MnNi$_2$ (space group P2$_1$/m) (uniaxially strained by +3% along [100]) was studied in r2SCAN (remark: doubtful), where its energy relative to the unstrained cell equals 4.184 meV/atom and its uniaxial stress, positive in tension equals 3.894 GPa.